Relaxed structures from a DFT study of these cases:
- H2 adsorbed on Si(100)-(2×1), with one H on each dimer atom, carrying the product of Ru(dmbd)(CO)3 → Ru(dmbd)(CO)2* + CO
- the reaction Ru(dmbd)(CO)2* + H2 → RuH(CO)2(dmbd·H)* (and then RuC8H12O2 leaves to the gas) on Si(100)-(2×1), with one H on each dimer atom, carrying the product of Ru(dmbd)(CO)3 → Ru(dmbd)(CO)2* + CO
- the reaction Ru(dmbd)(CO)2* + H2 → Ru(dmbd)(CO)(H2)* + CO on Si(100)-(2×1), with one H on each dimer atom, carrying the product of Ru(dmbd)(CO)3 → Ru(dmbd)(CO)2* + CO

They can include metastable forms and reference structures, such as a clean host or a free molecule. Learned potentials proposed many of the starting structures, and made any amorphous part.

A slab (C8H34O2RuSi56), relaxed in r2SCAN+rVV10 with the first 32 atoms held:
101
Lattice="10.8715 0 0 0 10.8715 0 0 0 30" pbc="T T F"
H 0.806 0.806 6.006
H 6.239 0.804 6
H 1.912 1.912 6.006
H 7.35 1.914 6
H 3.524 3.524 6.006
H 8.957 3.522 6
H 4.63 4.63 6.006
H 10.068 4.632 6
H 0.804 6.239 6
H 6.242 6.242 6.006
H 7.348 7.348 6.006
H 1.914 7.35 6
H 3.522 8.957 6
H 8.959 8.959 6.006
H 4.632 10.068 6
H 10.066 10.066 6.006
Si 0 0 6.928
Si 5.436 0 6.928
Si 2.718 2.718 6.928
Si 8.154 2.718 6.928
Si 0 5.436 6.928
Si 5.436 5.436 6.928
Si 2.718 8.154 6.928
Si 8.154 8.154 6.928
Si 4.077 1.359 8.287
Si 9.513 1.359 8.287
Si 1.359 4.077 8.287
Si 6.795 4.077 8.287
Si 4.077 6.795 8.287
Si 9.513 6.795 8.287
Si 1.359 9.513 8.287
Si 6.795 9.513 8.287
Si 8.13 0.025 9.646
Si 5.458 2.695 9.648
Si 10.849 2.741 9.639
Si 8.174 5.418 9.641
Si 2.696 5.459 9.647
Si 0.02 8.131 9.649
Si 5.411 8.177 9.642
Si 2.749 10.842 9.638
Si 1.368 1.355 10.899
Si 4.082 4.081 10.925
Si 6.791 6.798 10.917
Si 9.503 9.511 10.926
Si 6.792 1.356 11.091
Si 9.513 4.084 11.072
Si 1.361 6.796 11.089
Si 4.078 9.507 11.087
Si 2.717 2.71 12.222
Si 5.441 5.444 12.245
Si 8.131 8.158 12.247
Si 0.019 10.866 12.215
Si 8.154 2.735 12.472
Si 10.867 5.438 12.481
Si 2.727 8.146 12.496
Si 5.439 10.855 12.495
Si 9.607 1.299 13.673
Si 4.002 1.427 13.712
Si 1.433 3.994 13.709
Si 6.734 4.171 13.737
Si 4.174 6.726 13.749
Si 9.425 6.874 13.717
Si 1.288 9.584 13.728
Si 6.841 9.409 13.772
Si 2.209 0.511 14.935
Si 0.504 2.21 14.93
Si 4.936 3.216 14.917
Si 3.23 4.905 14.919
Si 10.346 8.671 14.92
Si 8.683 10.388 14.874
Si 7.646 5.974 14.964
Si 5.882 7.664 15.097
H 5.063 8.951 16.098
H 2.583 0.133 16.333
H 0.112 2.583 16.323
H 5.292 2.84 16.314
H 2.851 5.198 16.33
H 8.092 5.571 16.331
H 10.627 8.331 16.341
H 8.435 10.829 16.275
H 6.496 0.366 16.826
O 2.069 7.685 17.104
C 3.211 7.771 17.189
H 4.874 0.695 17.435
Ru 5.059 8.009 17.48
H 7.723 9.237 17.486
C 5.871 0.363 17.717
C 5.53 6.17 17.689
O 5.783 5.072 17.898
C 6.944 8.953 18.183
H 6.288 1.103 18.408
C 5.872 9.885 18.366
H 3.279 0.038 18.533
H 7.295 8.356 19.016
C 4.757 9.439 19.141
C 3.537 10.277 19.38
H 2.679 9.645 19.609
C 4.84 8.105 19.656
H 3.942 7.698 20.106
H 5.761 7.746 20.1
H 3.706 0.057 20.243
